Within GGA-PBEsol, Si substituting for Al at the coincidence interface of Al-terminated θ-CuAl2(001) with TiN(001) (one solute atom per 0.72 nm², matched at 1:4 surface cells, rotated by 0°, TiN strained by 0.3% and 0.3%) (remark: not checked against measurements; an idealized interface, with no sites tried inside the TiN; the solute relaxes over 1 Å off that site) is found to have a solute binding energy at the most stable site relative to a substitutional site in bulk CuAl₂, negative if bound of 0.21 eV.
Within rev-vdW-DF2, the loss of one H atom from adsorbed SiHCl₂ to the Rh(111) surface, leaving SiCl₂* and H* (remark: not checked against measurements) is found to have a ΔE of reaction with adsorbates at infinite separation of -0.78 eV.
the Fe–Cd pair (neutral atoms, isolated) (lowest of the calculated electronic states) was studied in scalar-relativistic r2SCAN, where its energy of the next electron configuration found above the lowest at 1.5 Å separation equals 0.05 eV, its energy of the next electron configuration found above the lowest at 1.6 Å separation equals 0.11 eV, its energy of the next electron configuration found above the lowest at 1.8 Å separation equals 0.13 eV, its energy of the next electron configuration found above the lowest at 2 Å separation equals 0.14 eV, its energy of the next electron configuration found above the lowest at 2.2 Å separation equals 0.08 eV and its energy of the next electron configuration found above the lowest at 2.4 Å separation equals 0.01 eV.
Within r2SCAN+rVV10, P_Se in free-standing monolayer GaSe (remark: a lower bound, as the guest's own compounds aren't counted; not checked against measurements) is found to have a ΔHf of the neutral defect, Ga-rich, P referenced to black P of 0.50 eV and a ΔHf of the neutral defect, Se-rich, P referenced to black P of 1.76 eV.
Within r2SCAN-D4//ωB97X-D3(BJ), gaseous BHEt2 (name: diethylborane) (remark: this method's mean absolute error is over its lab check's limit) is found to have a VIE of 9.91 eV.
An inhibitor layer of ethanol (bound by EtOH + OH* → C2H5O* + H2O) on amorphous SiO2 with 4.1 OH per nm² (1.45 nm² cell, 0.7 molecules per nm²) was studied in r2SCAN+rVV10 (remark: one patch of a glass that a learned potential made; the slab has a lower form; this layer may not form), where its highest occupied state of the slab referenced to the vacuum level equals -8.04 eV and its slab CBM vs. vacuum equals -1.86 eV.
the gas-phase reaction Hf(CH3O)(MeCp)2(CH3) + Si(OH)(NH2)3 → Hf(OSi(NH2)3)(CH3O)(MeCp)(CH3) + MeCpH (second reactant: a molecular model of a silanol on nitride; surface modeled: silicon nitride; MeCpH: 1-methylcyclopentadiene) was studied in transition-state theory with Eckart tunneling on ωB97M-V//ωB97X-D3(BJ) (remark: not checked against measurements), where its log10 of the bimolecular rate constant in cm³/(molecule·s) at 100 °C (high-pressure limit) equals -22.9, its log10 of the bimolecular rate constant in cm³/(molecule·s) at 200 °C (high-pressure limit) equals -21.7, its log10 of the bimolecular rate constant in cm³/(molecule·s) at 300 °C (high-pressure limit) equals -20.9 and its log10 of the bimolecular rate constant in cm³/(molecule·s) at 400 °C (high-pressure limit) equals -20.3.
the (32-52) twin boundary in hcp Ru was studied in r²SCAN (remark: this method missed its lab check), where its EGB equals 2.035 J/m² and its excess volume per area, ΔV/A equals 0.29 Å.